Ir2ZnSi (space group Fm-3m) | DFT-r2SCAN | formation energy per atom -0.4 eV atom⁻¹
Pt$_{6}$TiMg (space group P4/mmm) | DFT-r2SCAN | formation energy per atom -0.8 eV atom⁻¹
Sc$_{4}$SiTe (space group C2/c) | DFT-r2SCAN | formation energy per atom -0.7 eV atom⁻¹
C22H14O3 (space group Cc) | r2SCAN+rVV10 | formation energy per atom 0.0 eV atom⁻¹
Zn$_{2}$Pd$_{5}$Fe (space group Pbam) | DFT-r2SCAN | formation energy per atom -0.4 eV atom⁻¹
H5 Lu1 Os1 (space group Cmcm) | DFT-r2SCAN | formation energy per atom -0.5 eV atom⁻¹
Be$_{9}$Mo$_{2}$Hf (space group R$\bar{3}$m) | DFT-r2SCAN | formation energy per atom -0.3 eV atom⁻¹
CuLi$_{2}$RbSe$_{2}$ (space group I4/mmm) | r2SCAN+rVV10 | formation energy per atom -1.1 eV atom⁻¹
NiMn$_{3}$Sc$_{2}$ (space group P6$_{3}$/mmc) | DFT-r2SCAN | formation energy per atom -0.2 eV atom⁻¹
Zr$_{3}$Sc$_{5}$ (space group Pmn2$_{1}$) | DFT-r2SCAN | formation energy per atom 0.0 eV atom⁻¹
IrCaAs (space group Cmcm) | DFT-r2SCAN | formation energy per atom -0.9 eV atom⁻¹
PH$_{4}$I (space group P4/nmm) | r2SCAN+rVV10 | formation energy per atom -0.1 eV atom⁻¹ [experiment: formation enthalpy -16.7 kcal/mol (298 K)]
WCrO$_{4}$ (space group Cmmm) | r2SCAN+U | formation energy per atom -2.2 eV atom⁻¹
SiPI (space group Pca21) | r2SCAN+rVV10 | formation energy per atom -0.2 eV atom⁻¹
Be$_{3}$Cd$_{4}$Si$_{3}$O$_{12}$Te (space group P$\bar{4}$3n) | DFT-r2SCAN | formation energy per atom -2.4 eV atom⁻¹
Ca$_{6}$Ba (space group C2/m) | DFT-r2SCAN | formation energy per atom 0.0 eV atom⁻¹
Cs$_{5}$PS$_{4}$Cl$_{2}$ (space group Amm2) | r2SCAN+rVV10 | formation energy per atom -1.5 eV atom⁻¹
Cu$_{2}$MgYSi$_{2}$ (space group P$\bar{3}$m1) | DFT-r2SCAN | formation energy per atom -0.5 eV atom⁻¹
ZnPtPd$_{2}$Sc$_{4}$ (space group R$\bar{3}$m) | DFT-r2SCAN | formation energy per atom -0.9 eV atom⁻¹
BiIn3Te6 (space group P21/m) | r2SCAN+rVV10 | formation energy per atom -0.3 eV atom⁻¹
Nb$_{2}$MgRa$_{3}$O$_{9}$ (space group P$\bar{3}$m1) | DFT-r2SCAN | formation energy per atom -3.1 eV atom⁻¹
Ni2Al (space group Pnma) | DFT-r2SCAN | formation energy per atom -0.5 eV atom⁻¹
In$_{3}$Pd$_{2}$Y (space group Immm) | DFT-r2SCAN | formation energy per atom -0.7 eV atom⁻¹
AlGaMgTeSe$_{3}$ (space group P1) | r2SCAN+rVV10 | formation energy per atom -0.9 eV atom⁻¹
ZnCuNa$_{2}$F$_{6}$ (space group P2$_{1}$/c) | r2SCAN+U | formation energy per atom -2.6 eV atom⁻¹
Li2Pb3ThTe6 (space group C2/m) | r2SCAN+rVV10 | formation energy per atom -0.9 eV atom⁻¹
Pu2IBr3 (space group C2/m) | r2SCAN+rVV10 | formation energy per atom -1.7 eV atom⁻¹
Zn$_{11}$CuSr (space group C2/m) | DFT-r2SCAN | formation energy per atom -0.1 eV atom⁻¹
RbWAsO6 (space group P312) | DFT-r2SCAN | formation energy per atom -1.9 eV atom⁻¹
Ga$_{3}$Ni$_{12}$Ti (space group P4/mmm) | DFT-r2SCAN | formation energy per atom -0.3 eV atom⁻¹
Rh$_{4}$NiLa$_{2}$Sb$_{3}$ (space group P$\bar{4}$m2) | DFT-r2SCAN | formation energy per atom -0.8 eV atom⁻¹
Al$_{3}$Rh$_{2}$Y$_{2}$ (space group C2/m) | DFT-r2SCAN | formation energy per atom -0.9 eV atom⁻¹